Computed values

Crystal & Space group & Case & Functional & Result \\
\hline
BaYMn$_{4}$P$_{4}$ & #123 & under 6 GPa & rMS-RPBEl & magnetic moment 0.72 μB per atom \\
Pb$_{3}$SrTa$_{2}$S$_{9}$ & #164 & - & r2SCAN & calculated smallest direct gap 1.001 eV \\
indium monoselenide (InSe) & - & freestanding sheet, -0.8% uniaxial strain along the shortest lattice vector & r2SCAN & mean distance to the nearest neighbour 2.647 Å; height between the outermost atoms 5.340 Å; shortest distance from In to its first shell of neighbours 2.647 Å; longest distance from In to its first shell of neighbours 2.797 Å; transverse strain in the plane 0.230 % \\
La$_{2}$TiZnSb$_{2}$O$_{2}$ & #115 & - & r2SCAN & density of states within about 0.2 eV of the Fermi level 0.575 states/eV per atom \\